First-principles data

| crystal | system | theory | remark | mean energy of the minority-spin Mo d level in the conduction band (above the valence band edge) [eV] | bottom of the minority-spin Mo d level in the conduction band (above the valence band edge) [eV] | top of the minority-spin Mo d level in the conduction band (above the valence band edge) [eV] | fractional occupation of the conduction-band Mo d level in the minority spin channel [%] | share on Mo of the minority-spin Mo d level in the conduction band [%] |
|---|---|---|---|---|---|---|---|---|
| SnO2 (P42/mnm) heavily doped with Mo to 1.1×10²¹ cm⁻³ (4.17% substitution of Sn) | periodic array of neutral dopants, at the undoped r2SCAN lattice, no spin-orbit coupling | r²SCAN | not checked against measurements; dopant states pin the Fermi level, so the carrier count is an estimate | 3.89 | 3.53 | 4.45 | 0.0 | 68 |